Computed values

Q: What does DD-r2SCAN give for Zn_Ga–Li_Ga in gallium mononitride (M_tot = 1 μ_B at q = 0, M_tot = 2 μ_B at q = -1, metastable state at q = -1) (remark: such values missed their lab check)?
A: The vertical absorption energy for exciting an electron from the defect at charge -1 to the conduction band is 1.69 eV and the vertical photoluminescence energy for hole capture at charge -1 is 2.00 eV.

Q: What does r2SCAN meta-GGA give for H_i–Si_Al in α-aluminum(III) oxide (M_tot = 1 μ_B at q = -1, M_tot = 0 μ_B at q = -2, metastable state at q = -2) (remark: such energies were too low in their lab check)?
A: The vertical absorption energy for exciting an electron from the defect at charge -2 to the conduction band is 2.33 eV and the vertical photoluminescence energy for hole capture at charge -2 is 4.82 eV.

Q: What does r2SCAN meta-GGA give for V_In–F_O in bixbyite diindium trioxide in Ia-3 (6-fold O-coordinated In site, mean distance 2.19 Å, total magnetic moment 1 μB for q = -1 and 0 μB for q = -2) (remark: one charge is never the lowest (negative U); such energies were too low in their lab check)?
A: The vertical absorption energy for exciting an electron from the defect at charge -2 to the conduction band is 1.16 eV.

Q: What does r2SCAN meta-GGA give for H_i–V_O in monoclinic hafnium(IV) oxide in P2_1/c (3-fold Hf-coordinated O site, mean distance 2.08 Å, total magnetic moment 0 μB for q = +1 and 1 μB for q = 0) (remark: one charge is never the lowest (negative U); such energies were too low in their lab check)?
A: The vertical absorption energy for exciting an electron from the defect at charge 0 to the conduction band is 1.01 eV.

Task: estimate the HSE06 hybrid DFT result for V_Ga–Al_Zn in indium gallium zinc oxide in P2/m (ordered cations, spin moment of 1 μB in the +1 charge state and 0 μB in the 0 charge state) (remark: one charge is never the lowest (negative U); such energies were too low in their lab check).
Answer: vertical absorption energy for exciting an electron from the defect at charge 0 to the conduction band 2.75 eV and vertical photoluminescence energy for hole capture at charge 0 0.27 eV

Q: What does DD-r2SCAN give for a vacancy of Ti in anatase TiO2 in I41/amd (net spin 2 μB at charge 0 and 1 μB at charge -1, in a metastable form at charge 0) (remark: one charge is never the lowest (negative U); the host also self-traps holes; such values missed their lab check)?
A: The vertical optical ionization energy, hole to the valence band, initial charge state 0 is 3.41 eV.